Task: estimate the r²SCAN result for a (310)-oriented Y$_2$MgSe$_4$ spinel surface.
Answer: E$_{surf}$ 0.7 J m⁻²

Task: estimate the r²SCAN result for a (10$\bar{1}$1)-oriented Cu1 O2 Ti4 surface (P$\bar{3}$m1, no. 164).
Answer: E$_{surf}$ 1.6 J m⁻²